crystal & symmetry & case & method & avg. NN distance r$_{NN}$ [Å] & distance between the top and bottom atomic planes of the slab [Å] & shortest interatomic distance d$_{min}$ [Å] \\
\hline
Ni3 V2 & Cmcm & (100) face, 6.3 Å thin film & r2SCAN & 2.433 & 5.037 & 2.424 \\
In1 Ni8 & I4/mmm & (110) face, 10.7 Å thin film & r2SCAN & 2.432 & 9.080 & 2.381 \\
Co1 Fe3 Ta2 & P6$_3$/mmc & (10$\bar{1}$0) face, 8.1 Å thin film & r2SCAN & 2.494 & 7.168 & 2.321 \\
Ag1 Cu1 La2 & Pmn2$_1$ & (100) face, 4.7 Å thin film & r2SCAN & 2.815 & 2.454 & 2.700 \\